Simulation summary

The (100) surface of Co3Si (space group Pmmn) (4.0 Å film) was studied in r2SCAN, where its surface energy equals 1.85 J/m². A sheet of Hf2Ti2SnS10 (space group C2/m) (1 layer) was studied in rVV10, where its hole mass (harmonic mean over directions) equals 0.317 m_e.